Calculations on the H(Se) defect in ordered Mg0.125Zn0.875Se (space group F-43m, cubic) (ordered-alloy host, Wyckoff position 16e, coordinated by 3 Zn and 1 Mg (mean bond length 2.47 Å), elemental reservoirs) with r2SCAN with HSE06 band edges (remark: not checked against measurements) yield a defect formation enthalpy with the Fermi energy at midgap of 2.83 eV and a stable charge state q at midgap EF of 1 e. With r2SCAN+rVV10 with HSE06 band edges, we obtain for the Pd(Cd) defect in hexagonal CdSe (Δμi = 0 for all elements, relative to the elemental phases) (remark: not checked against measurements) a defect formation enthalpy with the Fermi energy at midgap of 2.43 eV and a stable charge state q at midgap EF of 0.00 e. With rev-vdW-DF2 with HSE06 band edges, we obtain for Mg on Al's site in Ga7AlAs8 (space group F-43m) (an ordered alloy, with the pure elements as reservoirs) (remark: not checked against measurements) a defect formation enthalpy with the Fermi energy at midgap of 0.38 eV and a stable charge state q at midgap EF of -1 e. Calculations on the Ag(i) defect in ordered Sc0.125Al0.875N (space group Cm, monoclinic) (ordered alloy, chemical potentials referenced to the elemental phases) with r2SCAN with HSE06 band edges (remark: a lower state may be missing; not checked against measurements) yield a defect formation enthalpy with the Fermi energy at midgap of 5.84 eV and a stable charge state q at midgap EF of 1 e. Calculations on the Sn(Mg) defect in ordered Mg0.75Cd0.25Te (space group P-43m, cubic) (ordered alloy, chemical potentials referenced to the elemental phases) with HSE06 (remark: not checked against measurements) yield a defect formation enthalpy with the Fermi energy at midgap of 2.55 eV, a stable charge state q at midgap EF of 0.00 e, a formation energy (charge +2, Fermi level at VBM) of 0.34 eV, a formation energy (charge +1, Fermi level at VBM) of 1.27 eV and a formation energy (charge 0, Fermi level at VBM) of 2.55 eV. With r2SCAN+rVV10 with HSE06 band edges, we obtain for the Zn(i) defect in ordered GeSe0.75S0.25 (space group P-1, triclinic) (ordered alloy, chemical potentials referenced to the elemental phases) (remark: a lower state may be missing; not checked against measurements) a defect formation enthalpy with the Fermi energy at midgap of 0.88 eV and a stable charge state q at midgap EF of 0.00 e. With HSE06, we obtain for Br on P's site in In4AsP3 (space group P-43m) (an ordered alloy, with the pure elements as reservoirs) (remark: not checked against measurements) a defect formation enthalpy with the Fermi energy at midgap of -0.05 eV, a stable charge state q at midgap EF of 2 e and a formation energy (charge +2, Fermi level at VBM) of -1.20 eV. With r2SCAN with HSE06 band edges, we obtain for the Mn(Sr) defect in Aurivillius-phase SrBi2Ta2O9 (space group Cmc21, orthorhombic) (Δμi = 0 for all elements, relative to the elemental phases) (remark: not checked against measurements) a defect formation enthalpy with the Fermi energy at midgap of 4.07 eV and a stable charge state q at midgap EF of 0.00 e. With rev-vdW-DF2 with HSE06 band edges, we obtain for In on La's site in rhombohedral LaAlO3 (space group R-3c) (with the pure elements as reservoirs) (remark: not checked against measurements) a defect formation enthalpy with the Fermi energy at midgap of 6.58 eV and a stable charge state q at midgap EF of 0.00 e. With r2SCAN with HSE06 band edges, we obtain for the Na(Mg) defect in ordered Mg0.25Zn0.75Se (space group P-43m, cubic) (ordered alloy, chemical potentials referenced to the elemental phases) (remark: not checked against measurements) a defect formation enthalpy with the Fermi energy at midgap of 1.55 eV and a stable charge state q at midgap EF of -1 e. Calculations on the B(Mo) defect in 2H-MoTe2 (Δμi = 0 for all elements, relative to the elemental phases) with rev-vdW-DF2 with HSE06 band edges (remark: not checked against measurements) yield a defect formation enthalpy with the Fermi energy at midgap of 3.91 eV and a stable charge state q at midgap EF of -1 e. With HSE06, we obtain for the Pt(i) defect in ordered Ga0.75Al0.25P (space group P-43m, cubic) (ordered alloy, chemical potentials referenced to the elemental phases) (remark: a lower state may be missing; a hybrid suits this metal reservoir poorly; not checked against measurements) a defect formation enthalpy with the Fermi energy at midgap of 1.61 eV, a stable charge state q at midgap EF of 0.00 e, a formation energy (charge +1, Fermi level at VBM) of 1.13 eV and a formation energy (charge 0, Fermi level at VBM) of 1.61 eV.